* S4VW, sheet: DFT-LDA (remark: doubtful: it includes the strain energy of another functional's geometry) E$_{f}$ -1.03 eV atom⁻¹
* In$_{3}$Ga$_{3}$N$_{2}$As$_{4}$ (Pm): vdW-DF E$_{f}$ -0.13 eV atom⁻¹
* NbWSi4 (C2/m): GGA-PBE E$_{f}$ -0.41 eV atom⁻¹
* intermetallic Fe$_{5}$Co$_{3}$Pd$_{2}$ (P4/mmm): PET-OMat-S (machine-learned potential) E$_{f}$ -0.04 eV atom⁻¹
* Sc2Ga2Al3N7 (Cm): GGA-PBEsol E$_{f}$ -1.17 eV atom⁻¹
* CrCdTe2 (R3m): SCAN (remark: doubtful: it includes the strain energy of another functional's geometry) E$_{f}$ -0.26 eV atom⁻¹
* CSi$_{2}$O$_{6}$ (C2): GGA-PBEsol E$_{f}$ -2.22 eV atom⁻¹
* intermetallic SrBi$_{3}$ (Pm-3m): PW91 E$_{f}$ -0.51 eV atom⁻¹